Computed values

Formula	Space group	Case	Method	Remark	Result
beta-silicon nitride	P6_3/m, No. 176	aluminum substitutional on silicon complexed with interstitial hydrogen	HSE06 hybrid DFT	-	transition level (2-/0) above Ev 4.02 eV; transition level (2-/0) below Ec 1.76 eV
CdMgO2	Cm, No. 8	oxygen-site vacancy, 2a (0.31, 0, 0.46)	DD-RSH-CAM	further charges may be stable	transition level (0/2+) above Ev 2.36 eV; transition level (0/2+) below Ec 1.38 eV